DFT results

| Formula | Space group | Case | Method | Result |
|---|---|---|---|---|
| orthorhombic Ag1 Au4 Sr1 | Cmmm, #65 | - | DFT (PBE) | ΔH_f -0.44 eV atom⁻¹ |
| monoclinic Al1 Ga3 N2 P2 | Cm, #8 | (010) surface plane, film 7.0 angstroms in thickness | HSE06@PBE | calculated minimum direct band gap 2.628 eV |